Computed values

Within r2SCAN+rVV10, the band of the bend of OH bonded to Si (the higher in wavenumber of 2 such; one mode per cell) at the reacting site before the step Al-O-H* + Hf(NMe2)4 → Al-O-Hf(NMe2)3* + HNMe2 (earlier: AlMe3 monomer binds at O-H and loses Me as CH4, then H2O replaces the grafted group's Me with OH, releasing CH4 (twice)) on OH-terminated α-cristobalite SiO₂(101) with 4.9 single Si-OH groups per nm² (1.6 nm² surface cell) (remark: not checked against measurements) is found to have an infrared intensity I⊥ (per cell, field perpendicular to the surface plane) of 15 km/mol.